Calculated properties

compound; case; method; remark; Ru 3d5/2 BE (vs. EF, one-point calibration to experiment) [eV]; Ru 3d5/2 binding energy shift relative to the substrate peak [eV]; initial-state term of ΔEB(Ru 3d5/2) relative to the substrate line [eV]; ΔBE_final(Ru 3d5/2) vs. substrate peak [eV]
clean Ru(0001); "surface Ru atom (bonded to 9 Ru, and to N of the adsorbate; 0.1 Å above the adsorbate-free surface's top heavy atom) beside intact adsorbed SiMe3(NEt2), coverage 0.99 per nm²"; r2SCAN ΔSCF on r2SCAN+rVV10 geometries; its lab check passed, but had no case like this; 279.71; -0.29; -0.23; -0.06